Simulation summary

At the DFT (r2SCAN) level, KMgBiBr6 (P312, #149) (remark: doubtful) shows a mh* (harmonic average over directions) of 4.387 m_e.